SiC (space group #26) (element: Si) was studied in r2SCAN, with a core hole, where its mean Si 2p3/2 BE (with core hole) equals 99.23 eV and its span of 2p3/2 XPS binding energies over all silicon sites equals 0.08 eV.